First-principles data

compound  system  method  remark  O K-edge XAS peak cross-section (1st of 2 peaks) [Mb]  peak absorption cross section at the oxygen K edge (2nd peak out of 2) [Mb]
amorphous InGaZnO<sub>4</sub> (a-InGaZnO<sub>4</sub>)  O atom (neighbours Zn at 1.99 Å (which has 4 O), In at 2.15 Å (4 O), In at 2.18 Å (5 O), In at 2.34 Å (6 O); 1.94 Å from the defect) at an O vacancy (charge +2; the missing O was bonded to 2 In and 2 Zn; nearest metals Zn at 2.0 Å, In at 2.2 Å, In at 2.5 Å, Zn at 2.6 Å and Ga at 3.1 Å), 1 eV line broadening, absolute energy scale set by the measured peak of ZnO  r²SCAN with half a core hole  not checked against measurements; a learned potential made the glass; includes a lasting rearrangement of the glass  1.11  0.91